Computed values

r2SCAN+D3(BJ)-ATM run on Sc3CF3 (R-3), sheet, 2 layers finished: average DOS within approximately ±0.2 eV of the Fermi level = 0.429 states/eV per atom
HLE17 run on tetragonal LaInOSe2 (P4/nmm), (100) facet, 6.1 Å thick film finished: VBM depth below vacuum = 5.5 eV
vdW-DF2 run on tetragonal CaCu4Si3 (P4/mmm) finished: average DOS within approximately ±0.4 eV of the Fermi level = 0.365 states/eV per atom
HSE06 run on δ-LiAlO2, (110) facet, 9.6 Å thick film finished: calculated min. direct gap = 5.291 eV
HSE06 run on rhombohedral CaPuO4 (R-3m), (11-20) facet, 7.7 Å thick film (remark: doubtful) finished: EA = 4.2 eV
HSE06 run on trigonal LaIrSbO6 (P312), neutral native oxygen interstitial (O_i), 27-site supercell, all Δμ = 0 relative to the elemental phases (remark: doubtful: it includes the strain energy of another functional's geometry) finished: defect formation enthalpy ΔH_f = 0.8 eV
LDA run on tetragonal AgBO2 (I-42d), (110) facet, 4.9 Å thick film (remark: doubtful: it includes the strain energy of another functional's geometry) finished: surface energy = 0.7 J/m^2
HSE06 run on TiNbMo2N4 (P-6m2), (11-20) surface, 7.1 Å film finished: average DOS within approximately ±0.2 eV of the Fermi level = 0.367 states/eV per atom
HSE06 run on tetragonal InAl5 (P4/mmm), (110) facet, 8.3 Å thick film (remark: doubtful: it includes the strain energy of another functional's geometry) finished: surface energy = 0.7 J/m^2
HSE06 run on orthorhombic Sc2AlSi2 (Immm), neutral silicon vacancy (V_Si), 40-atom host supercell finished: average DOS within approximately ±0.4 eV of the Fermi level = 0.360 states/eV per atom
MACE-MPA-0 (machine-learned potential) run on tetragonal SrAg2Al2 (I4/mmm), (100) facet, 4.3 Å thick film finished: surface energy = 0.8 J/m^2
r2SCAN+SOC run on tetragonal BaCaZn (P4/nmm) (remark: doubtful: it includes the strain energy of another functional's geometry) finished: formation energy per atom = -0.1 eV/atom